Calculations on CoHf2O5 in Cmcm with DFT-PBE yield an atomic volume of 13.6 A^3/atom. With r2SCAN+U, we obtain for Cs3NiO2(O2)2 in C2/m (remark: the magnetic order is undecided) a magnetic moment per atom of 0.30 μB per atom. Calculations on NaCuRu2O6 in C2/m with r2SCAN+rVV10 yield a maximum local magnetic moment of 0.62 Bohr magnetons, a saturation magnetization of 0.00 T, an absolute value of the spin polarization at E_F of 0.0 % and an energy by which FM order is favored over the best competing order of -13 meV per magnetic atom. Calculations on Ni2InRuO6 in R3 with r2SCAN+U yield a ρ_calc of 6.62 g/cm³ and a signed distance to the hull of all other phases (positive above) of 10 meV atom⁻¹. With DFT-r2SCAN, we obtain for RbMnI3 in Cc a formation energy from the elements of -1.18 eV per atom. Calculations on titanium(IV) nitride in C2/m with a learned potential, on a structure that the potential relaxed and DFT didn't yield an equilibrium volume V_0 from ML force field relaxation only (no DFT relaxation) of 10.52 A^3/atom, a ΔE_f with both energy and relaxation from an ML potential instead of DFT of -1.417 eV per atom and a machine-learned force field energy above the hull of competing phases (MLFF-optimised geometry, not optimised by DFT) of 129 meV atom⁻¹. With r2SCAN+U+rVV10, we obtain for MgMnWBr7 in P2 an atomic volume of 31.7 A^3/atom. With r2SCAN+rVV10, we obtain for K3CdTl5 in Cmcm an atomic volume of 35.4 A^3/atom. Calculations on MgFe2As2 in Pmma with DFT-r2SCAN yield a magnetic moment per atom of 0.00 μB per atom. Calculations on Sr4Co2Fe2O11 in P2/m with r2SCAN+U yield a magnetic moment per atom of 0.00 μB per atom. With r2SCAN+U, we obtain for Cd3Mn2O5 in R-3m a maximum local magnetic moment of 4.28 Bohr magnetons, a saturation magnetization of 0.00 T, an absolute value of the spin polarization at E_F of 0.0 % and an energy by which FM order is favored over the best competing order of -35 meV per magnetic atom. With DFT-HSE06, we obtain for AgBiSn2Se4 in Cmmm a calculated band gap of 0.00 eV.